{"formula": "CdHgSe8Zn6", "sg": "P-42m", "case": "neutral Se vacancy defect (Vac_Se) (next to 1 Cd and 3 Zn), 32-atom cell, from the pure elements", "xc": "PBEsol", "energy of formation [eV]": 3.0}
{"formula": "CoNi6Pt", "sg": "P-6m2", "case": "neutral Ni vacancy defect (Vac_Ni) (site 1 of 2), 24-atom cell, from the pure elements", "xc": "HSE06", "remark": "doubtful: it includes the strain energy of another functional's geometry", "energy of formation [eV]": 0.6}
{"formula": "Ag7Au3Sn", "sg": "P3m1", "case": "neutral antisite Au on the Ag sublattice (Au_Ag) (next to 7 Ag, 2 Au and 2 Sn), 33-atom cell, from the pure elements", "xc": "PBEsol", "energy of formation [eV]": -0.1}
{"formula": "NbO10VW2", "sg": "P4mm", "case": "neutral native W interstitial (W_i), 28-atom cell, from the pure elements", "xc": "r²SCAN", "energy of formation [eV]": 3.3}
{"formula": "Au2CuNi3Sn6", "sg": "P-31m", "case": "neutral antisite Ni on the Au sublattice (Ni_Au), 36-atom cell, from the pure elements", "xc": "r2SCAN+rVV10", "energy of formation [eV]": 0.0}
{"formula": "Hf2S5Se3Zr2", "sg": "P3m1", "case": "neutral S vacancy defect (Vac_S) (site 2 of 5), 36-atom cell, from the pure elements", "xc": "SevenNet-l3i5+D3(BJ) (machine-learned potential)", "energy of formation [eV]": 3.5}
{"formula": "Rh9Si2Sn3Y3", "sg": "P-62m", "case": "neutral antisite Sn on the Si sublattice (Sn_Si), 34-atom cell, from the pure elements", "xc": "MACE-MPA-0 (machine-learned potential)", "energy of formation [eV]": 1.6}
{"formula": "AlHfNiPd", "sg": "P-6m2", "case": "neutral antisite Ni on the Hf sublattice (Ni_Hf) (14-fold site), 32-atom cell, from the pure elements", "xc": "HSE06", "remark": "doubtful: it includes the strain energy of another functional's geometry", "energy of formation [eV]": 2.9}
{"formula": "AlNV2", "sg": "P63/mmc", "case": "neutral antisite Al on the vanadium sublattice (Al_V), 32-atom cell, from the pure elements", "xc": "HSE06", "remark": "doubtful: it includes the strain energy of another functional's geometry", "energy of formation [eV]": 1.3}
{"formula": "CaLa2Zn3", "sg": "P4/mmm", "case": "neutral antisite Zn on the La sublattice (Zn_La), 24-atom cell, from the pure elements", "xc": "r2SCAN+SOC", "remark": "doubtful: it includes the strain energy of another functional's geometry", "energy of formation [eV]": 0.9}
{"formula": "LaPd7", "sg": "Fm-3m", "case": "neutral La interstitial, 32-atom cell, Pd-rich", "xc": "PET-OMat-S (machine-learned potential)", "energy of formation [eV]": 6.0}
{"formula": "YPd6Al", "sg": "P4/mmm", "case": "neutral Y-on-Pd antisite (next to 8 Pd and 4 Y), 32-atom cell, from the pure elements", "xc": "r²SCAN", "energy of formation [eV]": 0.7}
{"formula": "cubic perovskite O3SiSr", "case": "neutral F interstitial (F_i), 40-atom cell, from the pure elements", "xc": "SevenNet-0+D3(BJ) (machine-learned potential)", "energy of formation [eV]": 2.1}
{"formula": "AsSi5Y8", "sg": "I-4", "case": "neutral Y vacancy defect (Vac_Y) (site 2 of 2), 28-atom cell, from the pure elements", "xc": "PBEsol", "energy of formation [eV]": 3.1}
{"formula": "Ag9Cu3Sn4", "sg": "Pm", "case": "neutral Ag vacancy defect (Vac_Ag) (site 2 of 9), 32-atom cell, from the pure elements", "xc": "PET-OMat-S (machine-learned potential)", "energy of formation [eV]": 0.3}
{"formula": "NaNbO3", "sg": "Pmc21", "case": "neutral O vacancy (site 2 of 4), 40-atom cell, from the pure elements", "xc": "MS-PBEl", "remark": "doubtful: it includes the strain energy of another functional's geometry", "energy of formation [eV]": 5.4}
{"formula": "GeSe", "sg": "Cm", "case": "neutral Ge vacancy defect (Vac_Ge) (3-fold site), 30-atom cell, Ge-rich", "xc": "SevenNet-0 (machine-learned potential)", "energy of formation [eV]": 0.2}
{"formula": "CdHg3Te7Zn3", "sg": "R3m", "case": "neutral antisite Zn on the Hg sublattice (Zn_Hg) (site 2 of 3), 42-atom cell, from the pure elements", "xc": "MS1", "remark": "doubtful: it includes the strain energy of another functional's geometry", "energy of formation [eV]": -0.4}
{"formula": "Bi3Mg4", "sg": "I-43d", "case": "neutral antisite Bi on the Mg sublattice (Bi_Mg), 28-atom cell, Bi-rich", "xc": "LDA", "remark": "doubtful: it includes the strain energy of another functional's geometry", "energy of formation [eV]": 0.2}
{"formula": "Al2BiLaO6", "sg": "R3", "case": "neutral antisite La on the Al sublattice (La_Al) (site 2 of 2), 40-atom cell, from the pure elements", "xc": "HSE06", "energy of formation [eV]": 4.7}
{"formula": "AlClH4Na2O4", "sg": "P4/nmm", "case": "neutral antisite Al on the Na sublattice (Al_Na), 48-atom cell, from the pure elements", "xc": "r2SCAN+D4", "remark": "doubtful: the cell's symmetry or starting geometry may have kept it from a lower structure", "energy of formation [eV]": 5.3}
{"formula": "Cd6S2SeTe3", "sg": "P3m1", "case": "neutral Se-on-Te antisite (site 2 of 3), 36-atom cell, from the pure elements", "xc": "r²SCAN", "energy of formation [eV]": -0.5}
{"formula": "Ge3MoPt2", "sg": "Pmc21", "case": "neutral Ge vacancy defect (Vac_Ge) (next to 2 Ge, 2 Mo and 4 Pt), 24-atom cell, from the pure elements", "xc": "PBEsol", "energy of formation [eV]": 2.8}
{"formula": "LaTe4Y3", "sg": "Cmmm", "case": "neutral Te vacancy defect (Vac_Te) (next to 1 La and 5 Y), 48-atom cell, from the pure elements", "xc": "r²SCAN", "energy of formation [eV]": 3.6}